Relaxed structures from a DFT study of Li on Ga's site next to Mn on Ga's site in GaN (P63mc)

They can include metastable forms, forms that only their symmetry keeps from distorting, and reference structures, such as a clean host or a free molecule. Many lattices were held, and may come from another functional. Learned potentials proposed many of the starting structures, and made any amorphous part.

A supercell with the defect (76 Ga, 1 Li, 1 Mn and 78 N atoms, net moment 2 μB), relaxed in HSE06:
156
Lattice="11.1438 -2.7574 5.1846 -1.592 -8.2721 10.3692 6.3679 -5.5148 -10.3692" pbc="T T T"
N 7.961 -6.438 -8.409
Ga 6.366 -7.343 -7.788
N 6.361 -7.357 -5.813
N 9.545 -7.356 -5.822
N 12.713 -7.35 -5.82
N 4.764 -4.598 -5.817
Ga 6.356 -9.192 -5.227
Ga 4.773 -6.42 -5.194
Ga 7.959 -6.431 -5.192
Ga 11.137 -6.436 -5.185
N 6.272 -9.23 -3.209
N 9.525 -9.193 -3.231
N 12.726 -9.192 -3.229
N 15.914 -9.195 -3.223
N 7.946 -6.453 -3.229
N 4.773 -6.427 -3.231
N 11.133 -6.437 -3.228
N 3.176 -3.669 -3.232
N 6.367 -3.676 -3.241
Mn 4.777 -10.107 -2.583
Ga 7.97 -10.144 -2.579
Ga 11.139 -10.112 -2.597
Ga 14.329 -10.104 -2.602
Ga 9.547 -7.353 -2.588
Ga 12.736 -7.351 -2.594
Ga 6.35 -7.324 -2.577
Ga 15.952 -7.332 -2.62
Ga 4.774 -4.576 -2.597
Ga 7.954 -4.594 -2.601
N 4.778 -9.963 -0.881
N 6.444 -12.905 -0.653
N 7.969 -10.115 -0.644
N 11.146 -10.109 -0.64
N 14.327 -10.116 -0.629
N 9.553 -7.353 -0.636
N 12.733 -7.353 -0.636
N 3.177 -7.342 -0.637
N 6.376 -7.342 -0.639
N 4.78 -4.6 -0.641
N 7.964 -4.59 -0.644
N 11.145 -4.595 -0.642
N 3.191 -1.855 -0.635
Li 4.781 -12.051 0.011
Ga 7.942 -11.978 0.004
Ga 14.345 -11.951 -0.041
Ga 11.152 -11.947 0
Ga 6.409 -9.18 -0.018
Ga 9.559 -9.191 0.002
Ga 12.735 -9.189 -0.005
Ga 4.778 -6.428 0.006
Ga 7.972 -6.421 0.004
Ga 11.146 -6.431 0.001
Ga 14.329 -6.43 -0.006
Ga 3.186 -3.677 0.001
Ga 6.37 -3.674 0
Ga 1.591 -0.889 -0.004
N 3.196 -9.195 1.92
N 6.36 -9.194 1.92
N 9.565 -3.66 1.944
N 9.555 -14.706 1.952
N 7.977 -11.95 1.959
N 14.425 -11.988 1.977
N 4.78 -11.941 2.013
N 11.175 -11.948 1.956
N 9.556 -9.193 1.955
N 12.746 -9.206 1.954
N 1.592 -6.436 1.96
N 4.778 -6.433 1.953
N 7.964 -6.43 1.954
N 11.146 -6.433 1.955
N 3.187 -3.68 1.959
N 6.373 -3.676 1.954
Ga 6.34 -12.85 2.567
Ga 9.555 -12.87 2.591
Ga 12.727 -12.902 2.608
Ga 4.778 -10.152 2.579
Ga 7.955 -10.12 2.582
Ga 11.145 -10.112 2.597
Ga 14.342 -10.081 2.61
Ga 3.189 -7.361 2.583
Ga 6.369 -7.358 2.584
Ga 9.554 -7.352 2.595
Ga 12.737 -7.35 2.593
Ga 1.594 -4.593 2.589
Ga 4.779 -4.594 2.595
Ga 7.968 -4.588 2.602
Ga 11.144 -4.588 2.602
Ga 3.179 -1.832 2.588
Ga 6.362 -1.84 2.601
N 14.258 -15.662 4.533
N 9.553 -12.867 4.547
N 12.73 -12.873 4.542
N 1.592 -10.103 4.539
N 7.953 -10.109 4.539
N 11.142 -10.113 4.548
N 3.18 -7.353 4.536
N 6.365 -7.36 4.538
N 9.552 -7.357 4.549
N 12.735 -7.355 4.546
N 4.771 -4.598 4.549
N 7.952 -4.612 4.549
N 11.144 -4.598 4.548
N 6.375 -12.875 4.555
N 4.773 -10.095 4.553
N 1.583 -4.593 4.556
Ga 12.758 -14.736 5.188
Ga 7.954 -11.952 5.177
Ga 11.137 -11.952 5.187
Ga 4.775 -11.948 5.155
Ga 14.29 -11.939 5.167
Ga 3.185 -9.191 5.186
Ga 6.362 -9.193 5.185
Ga 9.545 -9.195 5.176
Ga 12.723 -9.182 5.19
Ga 1.595 -6.438 5.18
Ga 4.776 -6.438 5.178
Ga 7.956 -6.435 5.177
Ga 11.144 -6.422 5.18
Ga 3.184 -3.673 5.179
Ga 6.372 -3.674 5.179
Ga 9.554 -3.647 5.18
N 12.726 -14.707 7.143
N 7.959 -11.95 7.14
N 11.146 -11.948 7.14
N 3.177 -9.189 7.141
N 6.369 -9.19 7.145
N 9.55 -9.196 7.134
N 1.595 -6.434 7.125
N 4.775 -6.435 7.136
N 7.955 -6.434 7.137
N 11.146 -6.435 7.139
Ga 9.551 -7.353 7.745
Ga 9.551 -12.871 7.774
Ga 12.742 -12.877 7.766
Ga 1.581 -10.101 7.787
Ga 4.771 -10.112 7.771
Ga 7.959 -10.113 7.776
Ga 11.141 -10.112 7.775
Ga 0.035 -7.359 7.847
Ga 3.187 -7.357 7.787
Ga 6.368 -7.352 7.774
N 4.78 -10.111 9.726
N 7.97 -10.102 9.741
N 11.135 -10.102 9.74
N 9.554 -7.353 9.707
N 3.213 -7.349 9.735
N 6.384 -7.35 9.741
Ga 7.966 -11.946 10.369
Ga 11.143 -11.948 10.367
Ga 3.18 -9.19 10.364
Ga 6.365 -9.195 10.367
Ga 9.553 -9.175 10.351
N 11.131 -11.931 12.312
N 6.367 -9.191 12.311
N 9.553 -9.077 12.367
Ga 7.925 -10.117 13.032
